CoSi₂ (cobalt disilicide) [Fm3̄m], additional atom of rhodium, having taken the site of one Co, which it pushed off by PBEsol (remark: not checked against measurements) → defect formation energy relative to the lowest-energy Rh site at the Co-rich limit where a native defect becomes spontaneous 0.02 eV, defect formation energy relative to the lowest-energy Rh site at the Si-rich limit where a native defect becomes spontaneous 0.87 eV, defect formation energy relative to the lowest-energy Rh site, with chemical potentials halfway between their extremes 0.44 eV